DFT results

r2SCAN predicts that Ca$_5$Tb$_4$Ge$_{10}$(001) (space group #38) has an E$_{surf}$ of 0.52 J/m2. r2SCAN+U+rVV10 predicts that Cu$_3$Mg(OH)$_6$Cl$_2$ (space group #164) has a calculated bandgap of 2.10 eV.